N12-SX predicts that NbTaIn2O8 in P2 (+0.75% equibiaxial strain in (010)) has a theoretical direct gap Eg,dir of 5.260 eV.
SCAN gives Sr3BaH4As4 in Imm2 a theoretical direct gap Eg,dir of 1.410 eV.
HSE06 hybrid DFT predicts that Na2CdZn3AlGaTe8 in P1 has a theoretical direct gap Eg,dir of 2.158 eV.
r²SCAN+rVV10 predicts that SiSe2 (silicon(IV) selenide) in Ibam (2 GPa) has a theoretical direct gap Eg,dir of 2.066 eV.
DFT-LDA gives B5P3Sb2 in R3m (+1% equibiaxial strain in (0001)) a theoretical direct gap Eg,dir of 1.091 eV.
r²SCAN0 gives SnGa2HgAs4 in I-42m a theoretical direct gap Eg,dir of 0.892 eV.
HSE06 hybrid DFT predicts that SnZr2S6 in C2/m has a theoretical direct gap Eg,dir of 1.959 eV and a mh* (harmonic average over directions) of 0.883 m₀.
DFT (PBEsol) gives Zn2NaCsP2 in P-3m1 a theoretical direct gap Eg,dir of 0.874 eV.